## NiSnF6 (R-3), -1% uniaxial strain along [0001]
LAK results
largest spin moment on one atom: 1.805 μB

## Sc2AsO (R-3m, rhombohedral)
MACE-MPA-0 (machine-learned potential) results
remark: without LO-TO splitting
highest zone-center phonon frequency: 217 cm-1

## CdHgZn2S4 (P-42m, tetragonal)
Stillinger-Weber (force field) results
remark: without LO-TO splitting
highest zone-center phonon frequency: 445 cm-1

## montroydite (HgO) (Pnma), +2.25% shear strain between [100] and [001]
vdW-DF-cx results
remark: doubtful: it relaxed to a cell whose proportions differ from the given one's by over 8%; without LO-TO splitting
highest zone-center phonon frequency: 461 cm-1

## AlYGaSn (Pmmm, orthorhombic)
r2SCAN results
remark: doubtful
density of states within about 0.2 eV of the Fermi level: 0.294 states/eV per atom

## BaCdSn (P63mc, hexagonal)
PBEsol results
formation energy: -0.59 eV/atom

## AgHg2GaTe4 (I-42m, tetragonal)
LDA results
volume: 31.6 Å³/atom

## BaSrLaNbO6 (Cm, monoclinic)
PBEsol results
mean electronic relative permittivity: 4.835
long-wavelength refractive index (mean over directions): 2.199